Calculated properties

gas-phase ion-pair formation e⁻ + RuCp(dmpd) → Ru(dmpd)⁺ + Cp⁻ + e⁻, dmpd: 2,4-dimethylpentadienyl
functional: r2SCAN-D4//ωB97X-D3(BJ)
remark: not checked against measurements
thermodynamic energy threshold E<sub>thr</sub> at 0 K: 9.06 eV

dissociative electron ionisation of an isolated B(CF<sub>3</sub>)Cl<sub>2</sub> molecule giving neutral B(CF<sub>3</sub>)Cl, Cl⁺ and 2 outgoing electrons
functional: ωB97M-V//ωB97X-D3(BJ)
remark: not checked against measurements
thermodynamic energy threshold E<sub>thr</sub> at 0 K: 18.31 eV

gas-phase dissociative ionization e⁻ + SbH2(vinyl) → SbH2⁺ + C2H3 + 2 e⁻
functional: B2GP-PLYP-D3(BJ)//ωB97X-D3(BJ)
remark: not checked against measurements
thermodynamic energy threshold E<sub>thr</sub> at 0 K: 11.34 eV

gas-phase dissociative ionization e⁻ + c-C5F10 → C5F9⁺ (SMILES F[C]1C(F)(F)C(F)(F)C(F)(F)C1(F)F) + F + 2 e⁻, parent molecule: decafluorocyclopentane
functional: ωB97M-V//ωB97X-D3(BJ)
thermodynamic energy threshold E<sub>thr</sub> at 0 K: 14.80 eV

the gas-phase dissociative ionization e⁻ + SF5Br → SF4Br + F⁺ + 2 e⁻
functional: ωB97M-V//ωB97X-D3(BJ)
remark: not checked against measurements; a species has a lower, rearranged form
thermodynamic energy threshold E<sub>thr</sub> at 0 K: 21.73 eV

gas-phase dissociative ionization e⁻ + TiCp(OMe) → TiCp + OCH3⁺ (rearranged) + 2 e⁻
functional: r2SCAN-D4//ωB97X-D3(BJ)
remark: not checked against measurements; a ground state's spin is unsure
thermodynamic energy threshold E<sub>thr</sub> at 0 K: 12.36 eV

the gas-phase dissociative ionization e⁻ + RhOI2 → RhI2 + O⁺ + 2 e⁻
functional: B2GP-PLYP-D3(BJ)//ωB97X-D3(BJ)
remark: not checked against measurements; a ground state's spin is unsure
thermodynamic energy threshold E<sub>thr</sub> at 0 K: 18.00 eV

gas-phase negative ion formation via e⁻ + S(O)H → SH⁻ + O
functional: CCSD(T)//ωB97X-D3(BJ)
remark: not checked against measurements
thermodynamic energy threshold E<sub>thr</sub> at 0 K: 1.85 eV